Simulation summary

| Crystal | Space group | Case | Theory | Root-mean-square displacement of the atoms from their lattice sites [Å] | Largest principal strain against the perfect crystal at equal volume (in any cell, uncertain by up to 2 points) [%] |
|---|---|---|---|---|---|
| scandium trialuminide | #221 | random distribution of Mg on the Al sublattice, 16% of Al sites, equivalent to 12.0 per 100 total lattice sites | PBEsol | 0.05 | 0.1 |
| copper | #225 | random distribution of Ag on the Cu sublattice, 12.0 for every 100 atomic sites of the perfect crystal | PBEsol | 0.08 | 1.8 |
| Al3Y | #194 | random distribution of Y on the Al sublattice, 8% of Al sites, equivalent to 6.2 per 100 total lattice sites | PBEsol | 0.16 | 1.7 |